Calculations on an isolated Au atom adsorbed at the B-type ledge of Zr(0001) (triangular microfacet geometry) with transition-state theory on r2SCAN+rVV10 with PBEsol's prefactor (remark: this method missed its lab check on barriers; the slab's magnetism may be an artefact) yield a step-down hop rate per path at 25 °C of 2.9 s⁻¹, a step-down hop rate per path at 100 °C of 660 s⁻¹, a step-down hop rate per path at 250 °C of 330000 s⁻¹ and a step-down hop rate per path at 400 °C of 1e+07 s⁻¹.